Computed values

reaction HF* → F* + H* on Si-terminated tetragonal MoSi₂(112) precovered with 9.7 F per nm², 1.24 nm² surface supercell
functional: rev-vdW-DF2
remark: the surface itself rearranges; may include a further rebuilding of the surface
F-H distance in the transition state (breaking bond): 1.20 Å
magnitude of the transition state's imaginary frequency (rigid slab): 1053 cm-1
net Bader charge on the adsorbate in the transition state: -0.42 e
zero-point correction to the forward barrier: -0.16 eV